{"formula": "ordered AlTe₀.₅Se₀.₅", "sg": "No. 160", "xc": "DFT-LDA", "calculated band gap [eV]": 0.88}
{"formula": "MgIn₂Se₄ (magnesium indium selenide)", "sg": "No. 166", "case": "2D form, 2-layer", "xc": "PBE+D3(BJ)", "calculated band gap [eV]": 0.59}
{"formula": "SrCaSbI", "sg": "P4/mmm", "case": "(110) surface, 9.9 Å film", "xc": "GGA-PBEsol", "calculated band gap [eV]": 0.41}
{"formula": "ordered In₀.₅Ga₀.₅Te", "sg": "No. 6", "xc": "PBE+D3(BJ)", "remark": "doubtful: the gap is so narrow that the bands may be crossed or inverted", "calculated band gap [eV]": 0.10}